Simulation summary

- chalcopyrite copper aluminum diselenide (space group No. 122), Se vacancy: r2SCAN, against HSE06's band edges donor transition level below the conduction band minimum 1.83 eV, acceptor transition level relative to the valence band maximum 1.60 eV, deepest defect transition level, from the nearer of the VBM and CBM 0.68 eV